Calculated properties

3C-carborundum in F-43m, titanium-for-carbon substitution (Ti(C)) / HSE06 (remark: less sure for a partly filled d or f shell; a lower state may be missing; this method missed its lab check) / (+2/+1) CTL above the VBM 1.69 eV / (+2/+1) CTL below the CBM 0.54 eV / (+1/0) CTL above the VBM 2.05 eV / (+1/0) CTL below the CBM 0.17 eV; vs expt.: SiC (4H, P63mc): defect level below the conduction band 0.17 eV (for Ti, donor, deeper of two levels), defect level below the conduction band 0.16 eV (for Ti, donor)
hafnium(IV) oxide in Pca2_1, hydrogen–vacancy complex (H(i)–Vac(Hf)), in its lowest form at each charge / DD-r2SCAN (remark: not checked against measurements) / (−1/−3) CTL above the VBM 2.02 eV / ∂(ε(-1/-3) − E_VBM)/∂P 8 meV/GPa / shift per unit pressure of the (-1/-3) trap depth measured from the conduction band edge, E_C − E_T 3 meV/GPa
β-trisilicon tetranitride in P6_3/m, phosphorus-for-nitrogen substitution (P(N)), on the N site with 3 Si neighbours at a mean 1.74 Å, net spin 1 μB at charge -1 and 0 μB at charge -2, in a metastable form at charge -2 / r2SCAN (remark: one charge is never the lowest (negative U); this method missed its lab check) / (−1/−2) CTL above the VBM 4.55 eV / (−1/−2) CTL below the CBM 0.44 eV